{"formula": "gas-phase dissociative electron attachment e⁻ + TiEt → Ti⁻ + C2H5", "xc": "r2SCAN-D4//ωB97X-D3(BJ)", "remark": "not checked against measurements", "thermochemical reaction threshold ΔE(0 K) [eV]": 1.68}
{"formula": "dissociative electron attachment to gas-phase WCl(OH) forming OH⁻ and WCl", "xc": "r2SCAN-D4//ωB97X-D3(BJ)", "remark": "not checked against measurements; a ground state's spin is unsure", "thermochemical reaction threshold ΔE(0 K) [eV]": 3.03}
{"formula": "gas-phase dissociative electron attachment e⁻ + MoCp(NO) → MoCp + NO⁻", "xc": "B2GP-PLYP-D3(BJ)//ωB97X-D3(BJ)", "remark": "not checked against measurements; a ground state's spin is unsure", "thermochemical reaction threshold ΔE(0 K) [eV]": 3.19}
{"formula": "the gas-phase dissociative electron attachment e⁻ + ReF3 → ReF2⁻ + F", "xc": "B2GP-PLYP-D3(BJ)//ωB97X-D3(BJ)", "remark": "not checked against measurements", "thermochemical reaction threshold ΔE(0 K) [eV]": 2.75}
{"formula": "gas-phase dissociative ionization e⁻ + InF3(NHMe2) → InF3⁺ + HNMe2 + 2 e⁻", "xc": "ωB97M-V//ωB97X-D3(BJ)", "remark": "not checked against measurements", "thermochemical reaction threshold ΔE(0 K) [eV]": 14.60}
{"formula": "Cl⁻ production by DEA to gas-phase SiCl3(OH) with SiCl2(OH) as the neutral fragment", "xc": "B2GP-PLYP-D3(BJ)//ωB97X-D3(BJ)", "remark": "not checked against measurements", "thermochemical reaction threshold ΔE(0 K) [eV]": 1.21}
{"formula": "the gas-phase ion-pair formation e⁻ + FeI3 → FeI2⁺ + I⁻ + e⁻", "xc": "B2GP-PLYP-D3(BJ)//ωB97X-D3(BJ)", "remark": "not checked against measurements; a ground state's spin is unsure", "thermochemical reaction threshold ΔE(0 K) [eV]": 7.46}
{"formula": "gas-phase dissociative electron attachment e⁻ + InCl2(dmae) → InCl(dmae) + Cl⁻", "case": "dmae: 2-dimethylaminoethoxo", "xc": "B2GP-PLYP-D3(BJ)//ωB97X-D3(BJ)", "remark": "not checked against measurements", "thermochemical reaction threshold ΔE(0 K) [eV]": 0.52}
{"formula": "gas-phase dissociative ionization e⁻ + AlMe2(NHtBu) → AlMe(NHtBu)⁺ + CH3 + 2 e⁻", "xc": "r2SCAN-D4//ωB97X-D3(BJ)", "remark": "not checked against measurements", "thermochemical reaction threshold ΔE(0 K) [eV]": 9.18}
{"formula": "gas-phase ion-pair formation e⁻ + Ta(O)Me3 → Ta(O)Me2⁺ + CH3⁻ + e⁻", "xc": "ωB97M-V//ωB97X-D3(BJ)", "remark": "not checked against measurements", "thermochemical reaction threshold ΔE(0 K) [eV]": 10.80}
{"formula": "the gas-phase dissociative ionization e⁻ + GeHCl → GeCl + H⁺ + 2 e⁻", "xc": "ωB97M-V//ωB97X-D3(BJ)", "remark": "not checked against measurements", "thermochemical reaction threshold ΔE(0 K) [eV]": 16.22}
{"formula": "the gas-phase dissociative electron attachment e⁻ + GeH3(NEtMe) → GeH3 + NEtMe⁻", "xc": "ωB97M-V//ωB97X-D3(BJ)", "remark": "not checked against measurements", "thermochemical reaction threshold ΔE(0 K) [eV]": 2.37}
{"formula": "the gas-phase dissociative ionization e⁻ + IrClBr → IrCl⁺ + Br + 2 e⁻", "xc": "r2SCAN-D4//ωB97X-D3(BJ)", "remark": "not checked against measurements; includes a large, rough spin-orbit shift", "thermochemical reaction threshold ΔE(0 K) [eV]": 12.74}
{"formula": "Br⁻ production by DEA to gas-phase SbBr2(NH2) with SbBr(NH2) as the neutral fragment", "xc": "B2GP-PLYP-D3(BJ)//ωB97X-D3(BJ)", "remark": "not checked against measurements", "thermochemical reaction threshold ΔE(0 K) [eV]": -0.36}
{"formula": "gas-phase dissociative ionization e⁻ + InH2(NMe3) → InH(NMe3) + H⁺ + 2 e⁻", "xc": "B2GP-PLYP-D3(BJ)//ωB97X-D3(BJ)", "remark": "not checked against measurements", "thermochemical reaction threshold ΔE(0 K) [eV]": 15.12}
{"formula": "gas-phase dissociative electron attachment e⁻ + GeH3Me → GeH3⁻ + CH3", "xc": "PBE0-D3(BJ)//ωB97X-D3(BJ)", "remark": "not checked against measurements", "thermochemical reaction threshold ΔE(0 K) [eV]": 1.67}
{"formula": "O⁺ fragment ion production via e⁻ + Ga(O)H → GaH + O⁺ + 2e⁻ in the gas phase", "xc": "B2GP-PLYP-D3(BJ)//ωB97X-D3(BJ)", "remark": "not checked against measurements", "thermochemical reaction threshold ΔE(0 K) [eV]": 18.10}
{"formula": "the gas-phase dissociative electron attachment e⁻ + GaMe2(NHMe) → GaMe(NHMe) + CH3⁻", "xc": "B2GP-PLYP-D3(BJ)//ωB97X-D3(BJ)", "remark": "not checked against measurements", "thermochemical reaction threshold ΔE(0 K) [eV]": 3.27}
{"formula": "gas-phase ion-pair dissociation e⁻ + OsF6 → OsF5⁺ + F⁻ + e⁻", "xc": "B2GP-PLYP-D3(BJ)//ωB97X-D3(BJ)", "remark": "not checked against measurements", "thermochemical reaction threshold ΔE(0 K) [eV]": 11.15}
{"formula": "gas-phase dissociative ionization e⁻ + Rh(allyl)(CO)3 → Rh(CO)3⁺ + allyl + 2 e⁻", "xc": "PBE0-D3(BJ)//ωB97X-D3(BJ)", "remark": "not checked against measurements", "thermochemical reaction threshold ΔE(0 K) [eV]": 9.72}
{"formula": "gas-phase DEA channel Rh(OH)3 + e⁻ → Rh(OH)2⁻ + OH", "xc": "CCSD(T)//ωB97X-D3(BJ)", "remark": "not checked against measurements; some of this molecule's thresholds have a large triples correction", "thermochemical reaction threshold ΔE(0 K) [eV]": 0.77}
{"formula": "the gas-phase dissociative ionization e⁻ + InBr3(py) → InBr3⁺ + pyridine + 2 e⁻", "case": "py: pyridine", "xc": "PBE0-D3(BJ)//ωB97X-D3(BJ)", "remark": "not checked against measurements", "thermochemical reaction threshold ΔE(0 K) [eV]": 11.33}
{"formula": "O atom loss on electron ionization of gas-phase ClNO2 (giving the loosely bound complex ClNO⁺ and 2e⁻)", "xc": "r2SCAN-D4//ωB97X-D3(BJ)", "remark": "not checked against measurements", "thermochemical reaction threshold ΔE(0 K) [eV]": 14.11}
{"formula": "gas-phase ion-pair formation e⁻ + GaMe2(NH2) → GaMe2⁺ + NH2⁻ + e⁻", "xc": "CCSD(T)//ωB97X-D3(BJ)", "remark": "not checked against measurements", "thermochemical reaction threshold ΔE(0 K) [eV]": 9.29}
{"formula": "the gas-phase dissociative electron attachment e⁻ + Zr(MeCp)2Me(OMe) → Zr(MeCp)2(OMe)⁻ + CH3", "xc": "ωB97M-V//ωB97X-D3(BJ)", "remark": "not checked against measurements", "thermochemical reaction threshold ΔE(0 K) [eV]": 2.47}
{"formula": "gas-phase dissociative electron attachment e⁻ + Zr(OMe)2 → Zr(OMe) + OCH3⁻", "xc": "PBE0-D3(BJ)//ωB97X-D3(BJ)", "remark": "not checked against measurements; a ground state's spin is unsure", "thermochemical reaction threshold ΔE(0 K) [eV]": 3.50}
{"formula": "gas-phase dissociative electron attachment e⁻ + InCl2(SMe) → InCl2 + SMe⁻", "xc": "r2SCAN-D4//ωB97X-D3(BJ)", "remark": "not checked against measurements", "thermochemical reaction threshold ΔE(0 K) [eV]": 0.95}
{"formula": "gas-phase reaction e + FeI(CO)2 → CO⁺ + FeI(CO) + 2e", "xc": "B2GP-PLYP-D3(BJ)//ωB97X-D3(BJ)", "remark": "not checked against measurements", "thermochemical reaction threshold ΔE(0 K) [eV]": 14.60}
{"formula": "gas-phase ion-pair dissociation e⁻ + TaO2 → TaO⁺ + O⁻ + e⁻", "xc": "r2SCAN-D4//ωB97X-D3(BJ)", "remark": "not checked against measurements", "thermochemical reaction threshold ΔE(0 K) [eV]": 13.40}
{"formula": "gas-phase dissociative electron attachment e⁻ + GeHMe2Cl → GeHMeCl⁻ + CH3", "xc": "r2SCAN-D4//ωB97X-D3(BJ)", "remark": "not checked against measurements", "thermochemical reaction threshold ΔE(0 K) [eV]": 1.10}
{"formula": "gas-phase dissociative electron attachment e⁻ + Ru(iPrCp) → Ru⁻ + iPrCp", "xc": "ωB97M-V//ωB97X-D3(BJ)", "remark": "not checked against measurements; an atom's spin-orbit lowering may be too small", "thermochemical reaction threshold ΔE(0 K) [eV]": 2.35}
{"formula": "gas-phase reaction e + GeH(OH) → OH⁺ + GeH + 2e", "xc": "CCSD(T)//ωB97X-D3(BJ)", "remark": "not checked against measurements", "thermochemical reaction threshold ΔE(0 K) [eV]": 17.22}